formula  space group  case  method  remark  result
Ga2B5P6Sb  R3m  neutral P-site vacancy (site 1 of 6), 42-atom cell, from the pure elements  r²SCAN+D3(BJ)-ATM  doubtful: a label or description may not fit the structure that was computed  defect formation energy 2.88 eV
Pt4AgZn5  P4/mmm  -  PET-OMAD-S (machine-learned potential)  -  Voigt–Reuss–Hill shear modulus 57.90 GPa; Hill-averaged Young's modulus 155.0 GPa; elastic stiffness coefficient c11 263.9 GPa; elastic stiffness coefficient c12 99.18 GPa; elastic stiffness coefficient c13 134.9 GPa; elastic stiffness coefficient c33 184.3 GPa
BaBiS2F (101) surface  P4/nmm  11.8 Å film  PBEsol  -  γ_surf 0.53 J/m2
MoCuAl4  P4/mmm  Cr on the Mo site, 1 in 4  MACE-MPA-0 (machine-learned potential)  -  substitution energy 0.42 eV
Zr3TiN4H4  I4mm  -  PBEsol  -  highest phonon frequency at q = 0 for the cell used in the calculation 1081 1/cm
K2NaCoN6O12  Fm-3  neutral Co-on-N antisite, 44-atom cell  r²SCAN+rVV10  -  total spin moment m_s of the cell 2 Bohr magnetons; maximum local spin moment 1.460 Bohr magnetons
Zr2SSe2Te  Cm  2D sheet, 1 layer  r²SCAN+D3(BJ)  doubtful  ionization energy 5.31 eV
Ti2AlC MAX phase  P63/mmc  Sn on the Al site, 5.56% Sn  HSE06  -  electronic density of states near the Fermi level (within about 0.4 eV) 0.274 states/eV per atom